1. Cu8TeS5 (F-43m): HSE06 hybrid DFT calculated energy gap 0.00 eV
2. Cu2Ni3Hf2 (C2/m): r2SCAN meta-GGA average QTAIM atomic volume of Hf 13.7 Å3, average QTAIM atomic volume of Ni 13.7 Å3, average QTAIM atomic volume of Cu 14.1 Å3
3. TiRbPo2 (C2/c): r2SCAN+rVV10 Ti quadrupolar coupling constant CQ (absolute value) 19.1 MHz, highest pure quadrupole resonance frequency of titanium 4.08 MHz, polonium electric field gradient (Vzz) 12.4 ×10²¹ V/m², asymmetry parameter of the electric field gradient at Po 0.36
4. CaLaPt2P2 (P-3m1): r2SCAN meta-GGA rigidity modulus 47.5 GPa, E-modulus 124 GPa, ν 0.31, volumetric mass density 8.51 g/cc, bulk modulus 102 GPa, universal elastic anisotropy (AU) 0.56
5. ZnIr3 (I4/mmm): r2SCAN meta-GGA real part of the dielectric function at 633 nm -4.9, Im(ε) at 633 nm 37
6. Mo5Nb6Ge (Immm): r2SCAN meta-GGA resistivity–mean free path product along the worst axis 16.4 ×10⁻¹⁶ Ω m²
7. FeMnNbTi (P4mm): r2SCAN meta-GGA electronic density of states at the Fermi level N(EF) 0.31 per eV per atom
8. GaAuMgCa (C2/m): r2SCAN meta-GGA formation energy -0.59 eV/atom